First-principles data

Q: What does PBEsol give for the (100) surface of SnPtTe4 (C2/m) (16.4 Å film)?
A: The calculated band-gap energy is 0.00 eV.

Q: What does PBE0@PBE give for MgH2MoO5 (No. 2)?
A: The calculated band-gap energy is 6.64 eV.

Q: What does r2SCAN give for a neutral In vacancy in In2Ga5P7 (Imm2) (28-atom cell) (remark: doubtful: the moment doesn't fit the electron count, so bands are partly filled on this k-mesh)?
A: The total magnetic moment per cell is 1.148 μ_B and the maximum site-projected spin moment is 0.353 μ_B.

Q: What does PBE give for a sheet of H2P2ZrO6?
A: The cell parameter a is 5.487 angstrom and the out-of-plane distance between the outermost atoms is 6.100 angstrom.

Q: What does PBE give for the neutral V_Ni defect in Ni2In3 (No. 164) (cell size N_atoms = 30)?
A: The DOS near EF (about ±0.4 eV) is 0.365 states/eV per atom.

As measured, CaGeN2 (I-42d) has a = 5.426, c = 7.154 Å (chalcopyrite).
Q: What does PBEsol give for chalcopyrite CaGeN2?
A: The cell parameter a is 5.419 angstrom, the c is 7.100 angstrom, the crystal density is 4.483 g/cm^3, the mean NN distance is 2.004 angstrom and the mean interatomic distance between germanium and its 4 nearest neighbouring atoms is 1.871 angstrom.

As measured, SrSe (Fm-3m) has a static permittivity of 8.5.
Task: estimate the PBEsol result for rock-salt SrSe.
Answer: low-frequency dielectric constant 11.5

Task: estimate the PBE+D3(BJ) result for GdYBr6 (No. 5).
Answer: volume 34.8 Å^3/atom

Q: What does PET-OMat-S (machine-learned potential) give for Sn2PbMg3Se6 (No. 12)?
A: The Hill shear modulus is 27.59 GPa, the modulus of elasticity (Hill average) is 70.86 GPa, the max. Γ phonon freq. (computed cell) is 218.9 cm-1, the alloy formation enthalpy from the R-3m parent compounds PbMgSe2 and SnMgSe2 is 0.657 meV per atom, the Hill-averaged Poisson ratio is 0.284 and the polycrystalline longitudinal elastic wave velocity vl is 4.071 km s⁻¹.

Experimentally, undoped SiC (15R, R3m) has a band gap of 3.02 eV (0 K, indirect).
Task: estimate the PBE result for N substituting for C (site 3 of 5) in 15R-SiC (R3m) (1 in 20).
Answer: calculated maximum bandgap in the neighbourhood of the Fermi energy 1.823 eV and calculated energy separation between the highest filled and lowest empty states 0.000 eV

Task: estimate the r2SCAN result for RuNiSi4 (No. 123).
Answer: DOS near EF (about ±0.4 eV) 0.334 states/eV per atom

Experiment gives Fe (phase not stated) a work function of 4.5 eV (single crystal, (110) face, stepped surface).
Q: What does revPBE give for the (110) surface of Fe (Fm-3m) (6.0 Å film) (remark: doubtful)?
A: The work function φ is 4.25 eV.